aqueous-phase complexation reaction Ti(OH)₄(H₂O)₂ + C₁₀H₁₆N₂O₈ ⇌ Ti(C₁₀H₁₂N₂O₈)(H₂O) + 5 H₂O, ligand, in any protonation state: ethylenediaminetetraacetate | PBE0-D3(BJ)/SMD//B3LYP-D4 with no outer waters (remark: not checked against measurements, and ωB97M-V/SMD's mean absolute error on binding constants is 8.1 log units) | log10 equilibrium constant (25 °C): 29.1
the aqueous equilibrium [Sb(OH)3] + Cl⁻ + H⁺ ⇌ [SbCl(OH)2] + H2O | ωB97M-V/C-PCM//B3LYP-D4 with no outer waters and a literature proton hydration energy (remark: not checked against measurements, and ωB97M-V/SMD's mean absolute error on binding constants is 8.1 log units) | log10 equilibrium constant (25 °C): 1.9
ligand exchange [Si(C₆H₄O₂)₂(OH)₂]²⁻ + C₆H₆O₂ → [Si(C₆H₄O₂)₃]²⁻ + 2 H₂O in water, ligand, in any protonation state: catecholate | ωB97M-V/SMD//B3LYP-D4 with no outer waters (remark: not checked against measurements, and ωB97M-V/SMD's mean absolute error on binding constants is 8.1 log units) | log10 equilibrium constant (25 °C): 9.1 | standard reaction Gibbs energy at 25 °C: -51.7 kJ mol⁻¹
the aqueous equilibrium [MoOF3(OH)(H2O)] + HF ⇌ [MoOF4(H2O)] + H2O | ωB97M-V/SMD//B3LYP-D4 with 12 explicit outer waters (remark: not checked against measurements, and ωB97M-V/SMD's mean absolute error on binding constants is 1.8 log units; a species often fell apart among outer waters) | log10 equilibrium constant (25 °C): -3.4 | standard reaction Gibbs energy at 25 °C: 19.5 kJ mol⁻¹